Computed values

HSE06 on r²SCAN geometries run on glassy InGaZnO₄, O atom (bonded to 2 In and 1 Zn at 1.91 to 2.11 Å), no defects, quench #4 (remark: such values missed their lab check; a learned potential made the glass) finished: ¹⁷O quadrupole coupling constant (C_Q) = 3.54 MHz